Simulation summary

According to r²SCAN, La2Cu3ZnGa4 in P-4m2 has a nearest neighbours (Cu–Ga) of 2.45 Å, a nearest neighbours (Zn–Ga) of 2.53 Å and a nearest neighbours (La–Ga) of 3.24 Å.
According to r²SCAN, MgGaF₆ in Fm3̄m, #225 has a nearest neighbours (Ga–F) of 1.88 Å and a nearest neighbours (Mg–F) of 1.96 Å.
According to r²SCAN, Hg₅O₄Br₂ in Ibam, #72 has a nearest neighbours (Hg–O) of 2.04 Å and a nearest neighbours (Hg–Br) of 3.02 Å.
At the r²SCAN level, YMgPtAu in F4̄3m, #216 shows a nearest neighbours (Mg–Pt) of 2.94 Å, a nearest neighbours (Y–Au) of 2.94 Å and a nearest neighbours (Y–Pt) of 2.94 Å.
At the r²SCAN level, FrHgF5 in Imma shows a nearest neighbours (Hg–F) of 1.94 Å and a nearest neighbours (Fr–F) of 3.02 Å.
At the r²SCAN+rVV10 level, K₃Pr₂HoSe₆ in C2/m, #12 shows a nearest neighbours (Ho–Se) of 2.88 Å, a nearest neighbours (Pr–Se) of 2.98 Å and a nearest neighbours (K–Se) of 3.26 Å.
At the r²SCAN+rVV10 level, CsRb₂CuO₂ in Pnnm, #58 shows a nearest neighbours (Cu–O) of 1.79 Å, a nearest neighbours (Rb–O) of 2.72 Å and a nearest neighbours (Cs–O) of 3.31 Å.
According to r²SCAN, CuAu₂Zn in P4/mmm, #123 has a nearest neighbours (Au–Zn) of 2.71 Å and a nearest neighbours (Cu–Au) of 2.71 Å.
At the r²SCAN level, LaNi3B in Imma shows a nearest neighbours (Ni–B) of 2.00 Å and a nearest neighbours (La–B) of 2.98 Å.
According to r²SCAN, Sr₃RhIn₃Sn₂ in P6̄2m, #189 has a nearest neighbours (Rh–In) of 2.97 Å, a nearest neighbours (In–Sn) of 3.08 Å and a nearest neighbours (Sr–Rh) of 3.10 Å.
At the r²SCAN+rVV10 level, RbNaCeBr₆ in P3̄1c, #163 shows a nearest neighbours (Ce–Br) of 2.79 Å, a nearest neighbours (Na–Br) of 2.93 Å and a nearest neighbours (Rb–Br) of 3.36 Å.
At the r²SCAN level, Ba6MgIn3 in P21/m shows a nearest neighbours (Ba–In) of 3.50 Å, a nearest neighbours (Ba–Ba) of 3.72 Å and a nearest neighbours (Ba–Mg) of 3.73 Å.